First-principles data

With rev-vdW-DF2, we obtain for OH adsorbed on Ir(111) precovered with 7.8 CH per nm² (1.03 nm² cell) a minimum bond length from adsorbed-species oxygen to surface iridium of 2.00 angstrom and an oxygen–hydrogen bond length in the adsorbate of 0.98 angstrom.